Simulation summary

α-cristobalite SiO₂(101) with a single-silanol density of 4.9 nm⁻², band of the O-H stretch of hydrogen-bonded OH bonded to Si (2 modes per cell) at the reacting site before the step Hf-O-H* + ZnEt2 → Hf-O-ZnEt* + C2H6 (earlier: HfCl4 binds at O-H and loses Cl as HCl, then H2O replaces the grafted group's Cl with OH, releasing HCl (three times)), lateral cell size 1.6 nm² by r²SCAN+rVV10 (remark: not checked against measurements) => IIR per cell (E ⊥ surface) 440 km/mol